First-principles data

Calculations on the reaction O-SiH(NMe2)2* + H2O → O-SiH(NMe2)(OH)* + HNMe2 (co-reactant's ligand exchange; following O-H* + SiH(NMe2)3 → O-SiH(NMe2)2* + HNMe2; the grafted Si is bonded to one O of the surface) on hydroxylated monoclinic HfO2(-111), with 2.3 terminal OH and 2.3 bridging OH per nm² (1.31 nm² cell) with HSE06-D3(BJ)//r2SCAN+rVV10 (remark: not checked against measurements) yield an adsorption energy before reaction (negative if bound) of -1.30 eV and a reaction energy (from the separated reactants to the separated products) of -1.10 eV.
With RPBE//rev-vdW-DF2, we obtain for SiH2I2 adsorbed on Si-terminated tetragonal MoSi2(112) precovered with 3.6 (Cp) per nm² (simulation cell of 1.65 nm² in the surface plane) (remark: the same calculation in rev-vdW-DF2 missed its lab check on clean surfaces; the search may have missed a lower arrangement of the layer; the clean surface's cell may differ in width) a change in adsorption energy from the clean surface (positive if weaker) of 0.09 eV.
Calculations on Be substituted at the Ti position in non-crystalline Ti42Si8N50 (sample mean, one value per site) with RPBE on r2SCAN geometries (remark: not checked against measurements; a learned potential made the glass; only 1 site gave a value; sites were chosen for an easy hop of the host's atom) yield an activation energy of the vacancy hop relative to Ti's own (barrier difference less binding) of -1.05 eV.
Calculations on the band of the umbrella of CH3 bonded to three Mo (mixed with the antisymmetric deformation of CH3 bonded to three Mo; one mode per cell) at the reacting site after the step OMe* → O* + CH3* (earlier: OMe is adsorbed alone) on adsorbate-free Mo(110) (lateral cell size 1.1 nm²) with r2SCAN+rVV10 (remark: not checked against measurements; the product may have lower forms) yield an infrared intensity (per cell, field normal to the surface) of 9.6 km/mol.
Calculations on a Hf dopant on a Ga site (Hf_Ga) in GaP (charge -1, spin 1, about C3v symmetry, nucleus: Ga with 4 P at 2.35 to 2.36 Å, 7.73 Å from the atom with the most spin, mean of 6 alike) with DD-PBE0 on HSE06 geometries (remark: rough, as it's sensitive to the k-mesh; the isotropic part lacks core polarization) yield an isotropic ⁶⁹Ga hyperfine coupling a of 10.9 MHz and an axial ⁶⁹Ga hyperfine coupling b (A∥ = a + 2b) of 0.38 MHz.
Calculations on gaseous HfCl(OH) (name: chloro(hydroxo)hafnium) with G0W0@ωB97X-D3(BJ)//ωB97X-D3(BJ) (remark: not checked against measurements; the spin-orbit correction may lower a closed shell slightly too much) yield a binding energy of occupied level 1 (counted from the highest, with levels of like energy grouped) of 7.3 eV, a binding energy of occupied level 2 (counted from the highest, with levels of like energy grouped) of 11.8 eV, a binding energy of occupied level 3 (counted from the highest, with levels of like energy grouped) of 12.6 eV, a binding energy of occupied level 4 (counted from the highest, with levels of like energy grouped) of 12.9 eV, a binding energy of occupied level 5 (counted from the highest, with levels of like energy grouped) of 17.7 eV and a binding energy of occupied level 6 (counted from the highest, with levels of like energy grouped) of 24.2 eV.
With r2SCAN+rVV10, we obtain for the reaction O-Ni(iPr-amd)* + N2H4 → O-Ni(NHNH2)* + HiPr-amd (co-reactant's ligand exchange; following O-H* + Ni(iPr-amd)2 → O-Ni(iPr-amd)* + HiPr-amd; the grafted Ni is bonded to one O and one OH of the surface; iPr-amd = N,N'-diisopropylacetamidinato) on low-cristobalite SiO2(101) with 4.9 single silanol groups per square nanometre (1.63 nm² slab cell) (remark: this method missed its lab check on barriers; a higher saddle may lie on the way; a spin crossing wasn't calculated; the reference surface isn't in its lowest form; the reference surface relaxed to a lower form; the surface rearranged as it relaxed) an activation barrier (from the adsorbed state) of 0.95 eV, a transition-state energy (relative to the separated reactants) of -0.42 eV and a reverse barrier (from the adsorbed products) of 0.17 eV.
With r2SCAN with HSE06 band edges, we obtain for a Nb dopant on an Y site (Nb_Y) in yttrium aluminum garnet (Y3Al5O12) (chemical potentials referenced to the elemental phases) (remark: not checked against measurements) a formation energy with Fermi level in mid gap of 3.64 eV and a most stable charge with Fermi level in mid gap of 1 e.